DFT results

Formula, System, Theory, Remark, Result
HCl* → Cl* + H* on N-precovered Mo(110) (8.0 N/nm²), 1.12 nm² cell, r2SCAN+rVV10//rev-vdW-DF2, the same calculation in rev-vdW-DF2 missed its lab check on clean surfaces' barriers; any barrier to entering the layer is left out, energy of the transition state relative to the gas-phase reactant 0.17 eV
reaction Ru(dmbd)(CO)3* → Ru(CH3C(CH)C(CH2)CH3)(CO)3* + H* on Ru(0001) precovered with 7.5 H per nm², "1.59 nm² cell, dmbd: 2,3-dimethylbutadiene", r2SCAN+rVV10//rev-vdW-DF2, the same calculation in rev-vdW-DF2 missed its lab check on clean surfaces' barriers; DFT didn't follow the whole path, "energy of the transition state relative to the gas-phase reactant -3.70 eV; energy of the transition state less that on the clean surface, both relative to the gas 0.51 eV"